| crystal | space group | functional | formation energy [eV per atom] |
|---|---|---|---|
| Ga₃In₂P₅ | Imm2 | hybrid DFT (HSE06) | -0.4 |
| C₆H₁₀Cl₄N₄Ni | P-1 | rVV10 | -0.3 |